Simulation summary

Q: What does HSE06 ΔSCF on r2SCAN+rVV10 geometries give for a Zr atom (in C7H12NZr; bonded to H, N and 5 C, and to 2 O of the surface) of the adsorbed product of the step O-Zr(C5H5)(NMe2)2* → O-ZrH(C5H5)(NMe2)* + MeN=CH2 (earlier: ZrCp(NMe2)3 binds at O-H and loses NMe2 as HNMe2) on monoclinic ZrO<sub>2</sub>(-111) hydroxylated to 4.5 bridged OH groups/nm² (at a coverage of 0.75/nm²) (remark: its lab check passed, but had no case like this; its calibration, in a metal, may not carry over; the product may have lower forms; less sure for a transition metal in a compound)?
A: The Zr 3d5/2 core-level binding energy (CLBE, from the surface's pre-adsorption vacuum level, aligned to one measured peak) is 185.35 eV.

Q: What does PBEsol ΔSCF on r2SCAN+rVV10 geometries give for a Zr atom (bonded to 3 N, H and 2 C, and to W of the surface) of intact adsorbed ZrCp(NMe2)3 on uncovered (110) face of tungsten (at a coverage of 0.88/nm²) (remark: its lab check passed, but had no case like this; partly dissociated, with a bond stretched by over 18%; its calibration, in a metal, may not carry over; less sure for a transition metal in a compound)?
A: The Zr 3d5/2 core-level binding energy relative to E<sub>F</sub> (calibrated against one experimental peak) is 179.84 eV.

Q: What does PBEsol ΔSCF on r2SCAN+rVV10 geometries give for a Zr atom (in C9H17N2Zr; bonded to 2 N and 5 C, and to 2 O of the surface) of the adsorbed product of the step O-H* + ZrCp(NMe2)3 → O-Zr(C5H5)(NMe2)2* + HNMe2 on hydroxylated monoclinic HfO2(-111), with 2.3 terminal OH, 2.3 bridging OH and 2.3 H2O per nm² (coverage 0.76 per nm²) (remark: its lab check passed, but had no case like this; its calibration, in a metal, may not carry over; the product may have lower forms; less sure for a transition metal in a compound)?
A: The Zr 3d5/2 core-level binding energy (CLBE, from the surface's pre-adsorption vacuum level, aligned to one measured peak) is 185.15 eV.

Q: What does r2SCAN ΔSCF on r2SCAN+rVV10 geometries give for a Zr atom (in Cl2Zr; bonded to 2 Cl, and to 3 O of the surface) of the adsorbed product of the step O-H* + O-ZrCl3* → (O)2ZrCl2* + HCl (earlier: ZrCl4 binds at O-H and loses Cl as HCl) on hydroxyl-terminated α-Al<sub>2</sub>O<sub>3</sub>(0001) at a bridging OH coverage of 15.3 nm⁻² (at a coverage of 0.73/nm²) (remark: its lab check passed, but had no case like this; its calibration, in a metal, may not carry over; the product may have lower forms; less sure for a transition metal in a compound)?
A: The Zr 3d5/2 core-level binding energy (CLBE, from the surface's pre-adsorption vacuum level, aligned to one measured peak) is 185.93 eV.

Task: estimate the HSE06 ΔSCF on r2SCAN+rVV10 geometries result for a Zr atom (in C4H12N2Zr; bonded to 2 N, and to 3 O of the surface) of the adsorbed product of the step O-H* + O-Zr(NMe2)3* → (O)2Zr(NMe2)2* + HNMe2 (earlier: Zr(NMe2)4 binds at O-H and loses NMe2 as HNMe2) on OH-terminated amorphous InGaZnO<sub>4</sub> (6.9 OH nm⁻²) (at a coverage of 0.86/nm²) (remark: its lab check passed, but had no case like this; one small patch, and a learned potential made the glass; the surface is metastable, as it has a lower form; its calibration, in a metal, may not carry over; the product may have lower forms; less sure for a transition metal in a compound).
Answer: Zr 3d5/2 core-level binding energy (CLBE, from the surface's pre-adsorption vacuum level, aligned to one measured peak) 185.38 eV